Computed values

SevenNet-l3i5 (machine-learned potential) gives Mg2LiAu (R-3m) (m/n superlattice, m = 2, n = 2) a compression modulus of 43 GPa.

DFT (LDA) gives AlAsS2Se2 (P-4) a conduction-band effective mass of 0.69 mₑ.